Ra2MgF6 (I4/mmm) was studied in PET-MAD-S 1.6 (machine-learned potential), where its lowest zone-centre optic mode frequency (negative when imaginary) equals 54.97 cm^-1. Within GGA-PBEsol, ordered Mo0.5W1.5Ta (Cmm2, no. 35) is found to have a ρ(300 K) of 6.8 μΩ cm. Within DFT-LDA, tantalum aluminum carbide (Ta3AlC2) (P63/mmc, no. 194) (uniaxial strain ∥ [0001]: +1%) is found to have a near-Fermi-level density of states (DOS, window half-width ≈ 0.4 eV) of 0.190 states/eV per atom. Within vdW-DF-cx, intermetallic TiPd2Zn (P4/mmm, no. 123) is found to have a near-Fermi-level density of states (DOS, window half-width ≈ 0.2 eV) of 0.944 states/eV per atom and an average Fermi velocity of 2.618 10⁵ m/s. ordered CuS0.5Te0.5 (P-4m2, no. 115) was studied in r²SCAN-L, where its near-Fermi-level density of states (DOS, window half-width ≈ 0.2 eV) equals 0.654 states/eV per atom and its average Fermi velocity equals 4.482 10⁵ m/s. tetragonal antiperovskite Li2HOCl was studied in optB88-vdW, where its lowest zone-centre optic mode frequency (negative when imaginary) equals 146.7 cm^-1. Within r²SCAN+rVV10, copper gold gallium sulfide (CuAuGa2S4) (I-4, no. 82) (in the CuAuAl2S4 lattice) is found to have a calculated energy gap of 0.85 eV. Within GGA-PBEsol, Ag2 S1 Se3 Si1 Zn1 (Cm, no. 8) (-0.8% isotropic strain within the (100) plane) is found to have a V/N of 22.4 Å³ per atom. Within r²SCAN, yttrium zirconium nitride (YZr2N3) (I4/mmm, no. 139) (-1% isotropic strain within the (001) plane) is found to have a strain perpendicular to the (001) plane of 0.463 %. Within HSE, intermetallic Pd2NiSn (P4/mmm, no. 123) is found to have a calculated energy gap of 0.00 eV. ordered Hg0.125Zn0.875S0.75Te0.25 (P3m1, no. 156) (+3% equibiaxial strain in (0001), other strain components zero) was studied in r²SCAN, where its strain energy equals 17.77 meV atom⁻¹ and its avg. in-plane stress (+ = tension) equals 3.941 GPa. monoclinic hafnium oxide (P21/c, no. 14) was studied in r²SCAN, where its shortest O nearest-neighbour distance equals 2.041 Å and its largest O–ligand distance in the first coordination shell equals 2.247 Å. cadmium mercury zinc selenide (CdHg2Zn3Se6) (Pmm2, no. 25) was studied in PBE0-1/3, where its calculated energy gap equals 2.40 eV. Within HSE, InGa2AlSb4 (I-4) is found to have a lattice parameter a of 6.251 Å, a unit-cell edge length c of 12.47 Å, a density ρ of 5.236 g/cc and a mean nearest-neighbour distance of 2.681 Å. La3Y2LuSe3S3 (Cm) was studied in r²SCAN+SOC, where its V/N equals 24.3 Å³ per atom. Within r²SCAN, ordered Cs0.5K0.5ZnP (P-3m1, no. 164) is found to have an average lattice thermal conductivity at 300 K of 3.600 W/mK, a κ_lat ⊥ c at 300 K of 4.861 W/mK, a c-axis κ_lat at 300 K of 1.079 W/mK and a mean phonon thermal conductivity κph at 300 K, excluding phonon-isotope scattering of 3.720 W/mK.